DFT results

crystal; system; theory; remark; energy relative to the wurtzite film [meV per formula unit]
layered hexagonal (held flat) Al0.75Sc0.25N with Hf on 6.25% of the cation sites and compensating vacancies on 2.08% of the cation sites; clamped to the wurtzite phase's (0001) plane at +2% biaxial strain, one quasi-random Al32Sc12Hf3N48 cell; HSE06 on r²SCAN+rVV10 geometries; not checked against measurements; 99.6
AlN in the flat-layer P6_3/mmc-type hexagonal structure (planarity imposed), cation sites 6.25% occupied by Zr and 2.08% vacant for charge neutrality; film constrained in plane to the (0001) net of the wurtzite phase, equibiaxial strain +2%, alloy modeled by one Al₄₄Zr₃N₄₈ SQS; DFT (PBEsol); not checked against measurements; 167.2
AlN, layered hexagonal, buckling suppressed by constraint, cation-site dopants Zn (16.7%) and Si (16.7%); film constrained in plane to the (0001) net of the wurtzite phase, equibiaxial strain -1%, alloy modeled by one Al₃₂Zn₈Si₈N₄₈ SQS; DFT (LDA); not checked against measurements; 553.7
AlN, layered hexagonal, buckling suppressed by constraint, cation-site dopants Zn (16.7%) and Zr (16.7%); film constrained in plane to the (0001) net of the wurtzite phase, equibiaxial strain -2%, alloy modeled by one Al₃₂Zn₈Zr₈N₄₈ SQS; DFT (LDA); not checked against measurements; 420.1
AlN, layered hexagonal, buckling suppressed by constraint, cation-site dopants Zn (16.7%) and Ti (16.7%); film constrained in plane to the (0001) net of the wurtzite phase, equibiaxial strain -2%, alloy modeled by one Al₃₂Zn₈Ti₈N₄₈ SQS; r²SCAN+rVV10; not checked against measurements; 480.5
AlN, layered hexagonal, buckling suppressed by constraint, cation-site dopants Mg (8.33%) and Ti (8.33%); film constrained in plane to the (0001) net of the wurtzite phase, equibiaxial strain -1%, alloy modeled by one Al₄₀Mg₄Ti₄N₄₈ SQS; HSE06 on r²SCAN+rVV10 geometries; not checked against measurements; 391.1
GaN, layered hexagonal, buckling suppressed by constraint, cation-site dopants Ca (16.7%) and Hf (16.7%); film constrained in plane to the (0001) net of the wurtzite phase, equibiaxial strain -2%, alloy modeled by one Ga₃₂Ca₈Hf₈N₄₈ SQS; DFT (r2SCAN); not checked against measurements; 406.6
AlN, layered hexagonal, buckling suppressed by constraint, cation-site dopants Zn (8.33%) and Hf (8.33%); film constrained in plane to the (0001) net of the wurtzite phase, equibiaxial strain -2%, alloy modeled by one Al₄₀Zn₄Hf₄N₄₈ SQS; DFT (r2SCAN); not checked against measurements; 508.3
GaN, layered hexagonal, buckling suppressed by constraint, cation-site dopants Ca (8.33%) and Hf (8.33%); film constrained in plane to the (0001) net of the wurtzite phase, equibiaxial strain 0%, alloy modeled by one Ga₄₀Ca₄Hf₄N₄₈ SQS; HSE06 on r²SCAN+rVV10 geometries; not checked against measurements; 446.6
layered hexagonal (held flat) ZnO with Ca on 25% of the cation sites; clamped to the wurtzite phase's (0001) plane at 0% biaxial strain, one quasi-random Zn36Ca12O48 cell; DFT (r2SCAN); not checked against measurements; 164.1
layered hexagonal (held flat) AlN with Ca on 8.33% of the cation sites and Zr on 8.33% of the cation sites; clamped to the wurtzite phase's (0001) plane at +2% biaxial strain, one quasi-random Al40Ca4Zr4N48 cell; r²SCAN+rVV10; not checked against measurements; 237.2
Ca-doped layered hexagonal ZnO (8.33% of cation sites, layers held flat); film constrained in plane to the (0001) net of the wurtzite phase, equibiaxial strain +1%, alloy modeled by one Zn₄₄Ca₄O₄₈ SQS; DFT (r2SCAN); not checked against measurements; 172.9
AlN in the layered hexagonal phase constrained flat, with anion-site O at 6.25% and compensating cation vacancies at 2.08% of cation sites; clamped to the wurtzite phase's (0001) plane at +3% biaxial strain, Al47N45O3 cell; DFT (r2SCAN); not checked against measurements; 202.5
Y-doped layered hexagonal Al₀.₆₇Sc₀.₃₃N (16.7% of cation sites, layers held flat); film constrained in plane to the (0001) net of the wurtzite phase, equibiaxial strain -2%, alloy modeled by one Al₂₄Sc₁₆Y₈N₄₈ SQS; r²SCAN+rVV10; not checked against measurements; 276.3
layered hexagonal (held flat) GaN with Gd on 33.3% of the cation sites; clamped to the wurtzite phase's (0001) plane at 0% biaxial strain, one quasi-random Ga32Gd16N48 cell; r²SCAN+rVV10; not checked against measurements; 354.1
GaN, layered hexagonal, buckling suppressed by constraint, cation-site dopants Mg (8.33%) and Si (8.33%); film constrained in plane to the (0001) net of the wurtzite phase, equibiaxial strain -2%, alloy modeled by one Ga₄₀Mg₄Si₄N₄₈ SQS; DFT (PBEsol); not checked against measurements; 617.4